Within evGW0@r²SCAN, SrCaPb2Te4 (P2/m) is found to have a theoretical band gap of 2.23 eV.
Within PBEsol, AgCuHgPbS4 (I-4, tetragonal) is found to have a theoretical band gap of 0.00 eV.
Within SevenNet-l3i5 (machine-learned potential), L12 TiPd3 (Pm-3m, cubic) (ε_biax = +2.4% in the (111) plane) is found to have an energy relative to the unstrained cell of 13.02 meV/atom and a mean in-plane stress, positive in tension of 5.397 GPa.
Within vdW-DF, C4H5N3Se (P-1, triclinic) (pressure: 1.5 GPa) is found to have a theoretical band gap of 3.21 eV.
BaAt2 (P-3m1, trigonal) was studied in rev-vdW-DF2, where its lowest optical phonon at the zone centre (negative if imaginary) equals 50.52 cm⁻¹.
Within r2SCAN, Ba8Cu3Ag3Zn2 (P1, triclinic) is found to have a density of 5.130 g/cm³, a mean distance to the nearest neighbour of 2.980 Å, a lattice constant a of 6.638 Å, a lattice constant b of 6.640 Å, a lattice constant c of 13.63 Å and a mean distance from the Ag site to its first shell of neighbours of 2.796 Å.
Within vdW-DF3-opt1, La2Rh3Hg (R-3m, rhombohedral) is found to have an energy of formation of -0.59 eV/atom.
Within r2SCAN, CuAl2O4 (Fd-3m, cubic) (pressure: 9 GPa) is found to have a net moment of 0.14 μB/atom.
Within LDA, Ca2PdRh3Ge2P2 (C2, monoclinic) (remark: doubtful: it includes the strain energy of another functional's geometry) is found to have an energy of formation of -0.92 eV/atom.
Within HSE06, LiNbO3-type ZnGeO3 (R3c) (at 4.5 GPa) is found to have a change in volume of -1.870 %.
Within PBEsol, MnPtFe4 (Cmmm, orthorhombic) is found to have a volume of 12.1 Å³/atom.
Within r²SCAN+rVV10, Y2CrAlO6 (P4/mmm, tetragonal) (remark: not the ground state) is found to have a volume of 10.4 Å³/atom.
Within PET-OMat-S (machine-learned potential), Sn2HgBi2 (I4/mmm, tetragonal) is found to have an energy of formation of 0.10 eV/atom.
Ag3InGa2Se6 (C2/m) (+1.5% uniaxial strain along [100]) was studied in r2SCAN, where its lattice constant a equals 6.750 Å and its density equals 6.843 g/cm³.
anti-CdCl2-type Cs2O (R-3m, rhombohedral) was studied in LDA (remark: without LO-TO splitting), where its top optical phonon equals 325 cm-1.
Within HSE06, Sn3Pb3S2Te4 (Pm) (+0.5% uniaxial strain along [100]) is found to have a volume of 31.2 Å³/atom.
Within WC, BaNbSbO6 (P312, trigonal) is found to have a theoretical smallest direct gap of 2.501 eV.
UCo2Ni2In (Imm2, orthorhombic) was studied in PBEsol, where its volume equals 13.6 Å³/atom.
Within HSE06, TiMoTaC3 (P3m1, trigonal) (remark: doubtful: it includes the strain energy of another functional's geometry) is found to have an energy of formation of -0.56 eV/atom.
Within SCAN+rVV10, TaMoSi3C5 (P3m1, trigonal) is found to have an energy of formation of 0.00 eV/atom.
BeMnTe2 (I-42d, tetragonal) was studied in PBEsol (remark: doubtful: two programs disagree under PBEsol), where its mean electron mass equals 1.37 m_e.
GaB4As3PSb (P1) was studied in PBEsol, where its volume equals 15.5 Å³/atom.
Within HSE06, Al3GaSe6 (Cm) is found to have a theoretical smallest direct gap of 3.001 eV and a hole mass (harmonic mean over directions) of 0.550 m_e.
Within LDA, SnGe12Pb3 (Pm, monoclinic) is found to have an energy of formation of 0.11 eV/atom.
Within r²SCAN+D3(BJ), C5H6N4S (P21, monoclinic) is found to have a volume of 10.4 Å³/atom.
Sn3Si2GeN8 (Cm, monoclinic) (pressure: 10 GPa) was studied in r²SCAN+D3(BJ), where its volume equals 10.5 Å³/atom.
Within HSE06, NiAl2 (Fm-3m, cubic) (lattice parameters set to PdAl2 values) is found to have a density of states within about 0.2 eV of the Fermi level of 0.367 states/eV per atom and a largest spin moment on one atom of 0.000 μB.
Within WC, TiPdSi2 (Pmmm) is found to have a density of states within about 0.2 eV of the Fermi level of 0.470 states/eV per atom and a mean Fermi velocity of 4.375 10⁵ m/s.
Zr3NbGa2C2 (P-3m1, trigonal) (17% unlike-species pairs, P-3m1 ordering) was studied in OFR2, where its density of states within about 0.4 eV of the Fermi level equals 0.366 states/eV per atom.
Within M06-SX, ordered Cd0.75Hg0.25Te (Fmm2, orthorhombic) (+1.5% [110] uniaxial strain) is found to have a theoretical smallest direct gap of 1.113 eV. Experiment gives Cd0.75Hg0.25Te (alloy, F-43m) an optical gap of 1.03 eV (film, electrodeposited, annealed at 300 C, optical absorption).
Al4CO4 (Cmc21, orthorhombic) (ε_biax = -1% in the (001) plane) was studied in LAK (remark: doubtful), where its hole mass (harmonic mean over directions) equals 5.265 m_e.
ZrSeS (P-4m2) (+1% uniaxial strain along [100], other dimensions held) was studied in HSE06, where its theoretical smallest direct gap equals 0.761 eV.